First-principles data

At the r2SCAN+D3(BJ) level, a neutral Al antisite on the In site in Zr2InAl intermetallic in P4/mmm (vs. pure elements, 32 atoms/cell) shows an energy of formation of 0.12 eV.

According to PBEsol, Ag substituting for Zn (5-fold site) in BaPtZn3 in I4mm (1 in 15) has a ΔE_sub of 0.07 eV.

At the r2SCAN level, HfNbTa2C4 (hafnium niobium tantalum carbide) in P-1 shows a DOS near EF (about ±0.4 eV) of 0.294 states/eV per atom.

According to r2SCAN, the (10-10) surface of Ca2LaGa6 in P6/mmm (19.1 Å film) has a DOS near EF (about ±0.2 eV) of 0.621 states/eV per atom.

At the PBEsol level, CoAg2Ni6Cu6 in Fmm2 shows a volume of 11.6 Å³/atom.

According to r2SCAN+D3(BJ)-ATM, an isolated sheet of CuV2F12 (copper vanadium fluoride) in P-1 (2-layer stack) has a computed energy band gap of 1.20 eV.

At the PBEsol level, a W substitutional on Ti in lithium niobate-type magnesium metatitanate (substitution level 1/8) (remark: doubtful: two programs disagree under PBEsol) shows a largest on-site spin moment of 0.912 μB.

At the GAM level, Ta3As (tantalum arsenide) in I-4 (remark: doubtful: it includes the strain energy of another functional's geometry) shows a ΔEf of -0.28 eV atom⁻¹.